Calculations on orthorhombic Ta5WRu6 (Immm) with BLYP (remark: doubtful: it includes the strain energy of another functional's geometry) yield an E_form of -0.29 eV per atom.
With PET-MAD-S 1.6 (machine-learned potential), we obtain for trigonal SnC8Si3 (P3m1) an E_form of 0.54 eV per atom.